formula; symmetry; theory; result
ordered YAl₀.₂₅Ga₀.₇₅O₃; P1̄, No. 2; DFT (r2SCAN); formation energy referenced to the Pnma phases of YGaO₃ and YAlO₃ 4.496 meV per atom
BaMg₂Au₄Zn; R3̄m, No. 166; vdW-DF3-opt2; electronic DOS in a window of about ±0.4 eV centered on the Fermi energy 0.392 states/eV per atom